{"compound": "Pb8S3Se4Te", "space_group": "P4/mmm", "system": "Cl substituting for Se (site 2 of 2), 1 in 8", "method": "GGA-PBEsol", "remark": "doubtful", "total spin moment per cell [μB]": 0.113, "largest local magnetic moment (spin contribution) [μB]": 0.015}
{"compound": "tetragonal Nb4Sn3", "space_group": "No. 139", "system": "(101) facet, 10.6 Å film", "method": "HSE06 hybrid DFT", "remark": "doubtful: it includes the strain energy of another functional's geometry", "γ_surf [J m-2]": 1.90}
{"compound": "full-Heusler Co2FeAl", "system": "Sb_Co, 1 in 16", "method": "PBEsol+DMFT", "largest lasting magnetic moment of any d shell in the paramagnetic regime [μB]": 2.519, "largest instantaneous d-shell magnetic moment [μB]": 2.738}
{"compound": "orthorhombic strontium tungsten oxide (SrWO4)", "space_group": "No. 36", "system": "(110) facet, 7.5 Å film", "method": "BEEF-vdW", "VBM depth below vacuum [eV]": 6.09}
{"compound": "Cs4HgP2", "space_group": "R-3m", "system": "(11-20) surface, 9.2 Å film", "method": "vdW-DF3-opt2", "VBM depth below vacuum [eV]": 2.61}
{"compound": "rhombohedral LaYAsSb", "space_group": "No. 160", "system": "neutral Sb_i, 28-atom cell", "method": "DFT-LDA", "average DOS within approximately ±0.4 eV of the Fermi level [states/eV per atom]": 0.265}
{"compound": "Ag2CdSiSeTe3", "space_group": "Cm", "system": "neutral Te-on-Se antisite, 32-atom cell", "method": "GGA-PBEsol", "calculated largest eigenvalue gap in the neighborhood of the Fermi level [eV]": 0.252, "calculated gap between the highest occupied and lowest unoccupied levels [eV]": 0.252}
{"compound": "rutile TiO2", "space_group": "P42/mnm", "system": "(110) surface, 9.8 Å film", "measured": "TiO2 (rutile, P42/mnm): mean surface energy 2.2 J/m² (surface enthalpy)", "method": "r2SCAN meta-GGA", "γ_surf [J m-2]": 0.98}
{"compound": "cubic TaTi3C4", "space_group": "No. 221", "system": "neutral V_C (next to 6 Ti), 32-atom cell", "method": "HSE06 hybrid DFT", "average DOS within approximately ±0.4 eV of the Fermi level [states/eV per atom]": 0.209}
{"compound": "rhombohedral Sc6ReO12", "space_group": "No. 148", "system": "neutral He_i, 38-atom cell", "method": "GGA-PBEsol", "total spin moment per cell [μB]": 2, "largest local magnetic moment (spin contribution) [μB]": 0.509}
{"compound": "tetragonal RhCo3Al4", "space_group": "No. 123", "system": "Ni_Rh, 1 in 4", "method": "r2SCAN meta-GGA", "remark": "doubtful", "energy of substitution [eV]": 0.60}
{"compound": "monoclinic SrScCuTe3", "space_group": "No. 11", "method": "DFT-LDA", "remark": "doubtful: it includes the strain energy of another functional's geometry", "ΔHf [eV per atom]": -1.11}
{"compound": "HfNb2Te6", "space_group": "C2/m", "system": "sheet, 1 layer", "method": "r²SCAN+D3(BJ)", "⟨dNN⟩ [Å]": 2.807, "vertical distance between the top and bottom atoms [Å]": 3.763, "cell parameter a [Å]": 3.757, "cell parameter along the b axis [Å]": 19.66}
{"compound": "CaZn2GaAl", "space_group": "I-4m2", "system": "(100) surface, 6.1 Å film", "method": "PET-OMat-S (machine-learned potential)", "γ_surf [J m-2]": 0.82}
{"compound": "monoclinic Ag2CuIn4", "space_group": "No. 12", "system": "(110) facet, 8.1 Å film", "method": "HSE12s", "workfunction [eV]": 3.99}
{"compound": "orthorhombic PuAl4", "space_group": "No. 74", "system": "(100) facet, 8.8 Å film", "method": "GGA-PBEsol", "remark": "not the ground state", "⟨dNN⟩ [Å]": 2.760, "distance between the top and bottom atomic planes of the slab [Å]": 6.807, "shortest nearest-neighbor distance [Å]": 2.608}
{"compound": "ordered Hf0.4Zr0.6S1.4Se0.6", "system": "vanadium-for-hafnium substitution (next to 2 S and 4 Se) in a sheet, 1 in 4", "method": "HSE06 hybrid DFT", "VBM depth below vacuum [eV]": 6.56}
{"compound": "V3Co7", "space_group": "C2/m", "system": "(100) surface, 12.4 Å film", "method": "r2SCAN meta-GGA", "remark": "doubtful", "total magnetic moment per atom [μB per atom]": 0.33}
{"compound": "tetragonal ordered Hf0.25Zr0.75N", "space_group": "No. 123", "system": "(110) facet, 11.4 Å film", "method": "r²SCAN+SOC", "remark": "doubtful: it includes the strain energy of another functional's geometry", "γ_surf [J m-2]": 1.56}
{"compound": "orthorhombic Au2Ag", "space_group": "No. 62", "system": "(100) facet, 11.6 Å film", "method": "WC", "average DOS within approximately ±0.2 eV of the Fermi level [states/eV per atom]": 0.324}
{"compound": "Pd5HgSe", "space_group": "P4/mmm", "system": "I substituting for Se, 1 in 4", "method": "GGA-PBEsol", "energy of substitution [eV]": 1.23}
{"compound": "Ta7Nb", "space_group": "I4/mmm", "system": "(100) surface, 4.6 Å film", "method": "GGA-PBEsol", "average DOS within approximately ±0.2 eV of the Fermi level [states/eV per atom]": 1.402}
{"compound": "tetragonal Li2BaAs2", "space_group": "No. 139", "system": "neutral Li_As, 45-atom cell", "method": "HSE06 hybrid DFT", "calculated largest eigenvalue gap in the neighborhood of the Fermi level [eV]": 0.530, "calculated gap between the highest occupied and lowest unoccupied levels [eV]": 0.530}
{"compound": "cubic AuBiAs", "space_group": "No. 198", "system": "neutral Bi_i, 24-atom cell", "method": "PBEsol+D3(BJ)", "average DOS within approximately ±0.4 eV of the Fermi level [states/eV per atom]": 0.392}